First-principles data

CuInAt₄ (space group I4̄) was studied in r2SCAN+rVV10, where its field gradient Vzz (Cu) equals -0.45 ×10²¹ V/m², its field gradient's asymmetry (Cu) equals 0.00, its quadrupole coupling size (Cu) equals 2.42 MHz, its highest NQR line (Cu) equals 1.21 MHz, its field gradient Vzz (In) equals 0.47 ×10²¹ V/m² and its field gradient's asymmetry (In) equals 0.00.
Within r²SCAN, MgTa₂N₄ (space group Cmcm) is found to have a hole mass (along a) of 0.39 m_e, a hole mass (along c) of 0.57 m_e and a hole mass (along b) of 0.58 m_e.
YIrB4 (space group Pbam) was studied in r²SCAN, where its states at Fermi level with spin-orbit coupling equals 0.18 per eV per atom and its cohesive energy with spin-orbit coupling equals 6.52 eV/atom.
Within r²SCAN, Ni₂TaAl (space group Fm3̄m) is found to have a volume of 13.1 Å³/atom.
CaFeCl₆ (space group C2) was studied in r2SCAN+U+rVV10, where its mean Bader basin volume (Ca) equals 13.4 Å³, its mean Bader basin volume (Fe) equals 9.3 Å³ and its mean Bader basin volume (Cl) equals 29.8 Å³.
Within r²SCAN, Sc6C2ON2 (space group C2/m) is found to have an absorption of a small sphere in water (400 to 700 nm) of 14 μm²/μm³ and an absorption of a small sphere in water (700 to 1350 nm) of 4.9 μm²/μm³.
Y₅Co₂Sb (space group Fmmm) was studied in r²SCAN, where its largest spin moment within a sphere equals 1.42 μB and its best other order less best altermagnet equals -31 meV per magnetic atom.
Au4Ga3Sn (space group Pmm2) was studied in r²SCAN, where its resistivity times mean free path along worst axis equals 19.3 ×10⁻¹⁶ Ω m².